(0001) surface of InN, hydrogen-terminated away from the reaction site, reaction H2O(g) + C2H5* → OH* + C2H6(g) (exchange with a surface group; the molecule's H atom bonds to the surface group's C atom, and the rest of the molecule stays on the surface) at a surface In atom, θ(H) = 3/4, H adsorbed on a neighbouring In atom, in-plane cell area 1.30 nm²
functional: r²SCAN+rVV10
H-C distance at the transition state (a bond that the reaction forms): 1.41 Å
O-H distance at the transition state (a bond that the reaction breaks): 1.26 Å
In-C distance at the transition state (a bond that the reaction breaks): 2.39 Å
lower bound on the transition state's imaginary frequency: 1227 cm-1